[r2SCAN] Al2SSe2 (space group Imm2), (100) facet, 11.4 Å film: CBM depth below vacuum = 3.68 eV
[r²SCAN+rVV10] Y2Sc2O (space group P4/mmm), neutral Sc monovacancy (VSc) (14-fold site), 30-atom cell, from the pure elements: formation enthalpy = 2.94 eV